DFT results

Formula	System	Theory	Remark	Expansion perpendicular to the domain wall [pm]
the 180° domain wall on (21-30) in wurtzite ZnO	an IDB* with a kink every 2½ cells, whose step moves those kinks, at +5% biaxial strain across the polar axis	r²SCAN+rVV10	this method missed its lab check	4